formula; space group; case; theory; remark; defect concentration at which κ_latt(300 K) is 10% below its defect-free value [cm⁻³]; defect concentration at which κ_latt(300 K) is 50% below its defect-free value [cm⁻³]
4H-carborundum; #186; Wᵢ, 4H polytype, neutral, averaged over directions; PBEsol (partly with r2SCAN force constants) + T-matrix and Boltzmann transport; "the same calculation in r2SCAN missed its lab check; from a small supercell, whose images affect the defect strongly; the force constants are rough"; 7e+17; 1.5e+19